| formula | space group | system | functional | remark | result |
|---|---|---|---|---|---|
| TiSi2 | Fddd | solute Bi atoms, chemical potentials bounded by the elemental phases or spontaneous vacancy formation, competing compounds not considered | PBEsol on r2SCAN geometries | the same calculation in r2SCAN missed its lab check | Q (V_Si mechanism, equilibrium, Ti-rich, from the most stable site) 2.42 eV; Q (V_Si mechanism, equilibrium, Si-rich, from the most stable site) 3.43 eV |
| ZrSi2 | Cmcm | solute Sn atoms, chemical potentials bounded by the elemental phases or spontaneous vacancy formation, competing compounds not considered | RPBE on r2SCAN geometries | the same calculation in r2SCAN missed its lab check | Q (V_Si mechanism, equilibrium, Zr-rich, from the most stable site) 0.87 eV; Q (V_Si mechanism, equilibrium, Si-rich, from the most stable site) 1.70 eV |